## AgCuSiTe3 (Cc, no. 9)
r²SCAN results
formation energy from the elements: -0.10 eV atom⁻¹

## CdGe3In6Mg2P12 (I-42m, no. 121)
r²SCAN results
formation energy from the elements: -0.35 eV atom⁻¹

## In4STe2 (R-3m, no. 166)
r2SCAN+rVV10 results
formation energy from the elements: -0.38 eV atom⁻¹

## BaBe2Si2O7 (Pmn21)
r²SCAN results
formation energy from the elements: -3.16 eV atom⁻¹

## LiRaN (Pnma)
r2SCAN+rVV10 results
formation energy from the elements: -0.42 eV atom⁻¹

## LaMg12 (I4/mmm, no. 139)
r²SCAN results
formation energy from the elements: -0.07 eV atom⁻¹

## Na2PtH4 (I4/mmm)
r²SCAN results
formation energy from the elements: -0.46 eV atom⁻¹

## Al4Cu2Ru (R-3m, no. 166)
PBEsol results
formation energy from the elements: -0.38 eV atom⁻¹

## Ag3Cd4Ti2V7 (P4/mmm, no. 123)
PBEsol results
formation energy from the elements: -0.03 eV atom⁻¹

## LaSiAs2P (P21)
r2SCAN0 results
formation energy from the elements: -0.94 eV atom⁻¹

## GeSe (Pnma, no. 62), nonmagnetic calculation
optB86b-vdW results
formation energy from the elements: -0.25 eV atom⁻¹

## SbSn2Te (R-3m, no. 166)
r²SCAN results
formation energy from the elements: -0.09 eV atom⁻¹

## MoSi3Tc4 (C2/m, no. 12)
r²SCAN results
formation energy from the elements: -0.41 eV atom⁻¹

## ordered W0.5Mo0.5S2 (Pmmn, no. 59)
r2SCAN+rVV10 results
formation energy from the elements: -0.95 eV atom⁻¹

## Na12Si3N8 (C2)
r²SCAN results
formation energy from the elements: -0.42 eV atom⁻¹

## Sb2Zn (Pbca, no. 61)
r²SCAN results
formation energy from the elements: -0.10 eV atom⁻¹